Compound; Symmetry; Case; Method; Remark; Result
wurtzite gallium nitride; -; scandium-nitrogen pair (Sc(Ga)–Nᵢ), q = -1, point group C1; RPBE at r2SCAN's lattice; the structure may be metastable in r2SCAN; nitrogen–nitrogen bond distance in the defect centre 1.451 Å
wurtzite aluminum nitride; P6₃mc; boron-nitrogen pair (B(Al)–Nᵢ), Cs geometry, charge q = +1; PBEsol at r2SCAN's lattice; the ground state's spin is unsure; "nitrogen–nitrogen bond distance in the defect centre 1.280 Å; interatomic distance d_B–N from the defect B, averaged over 4 adjacent N atoms 1.611 Å"
sinoite (disilicon dinitride oxide); -; boron-nitrogen pair (B(Si)–N(O)), q = +2, point group C1; HSE06 at r2SCAN's lattice; the ground state's spin is unsure; "nitrogen–nitrogen bond distance in the defect centre 1.259 Å; defect bond length d_B-N (shortest) 1.381 Å"
c-boron nitride; -; interstitial nitrogen (Nᵢ), Q = +1 e, point symmetry -42m (D2d); PBEsol at r2SCAN's lattice; -; nitrogen–nitrogen bond distance in the defect centre 1.246 Å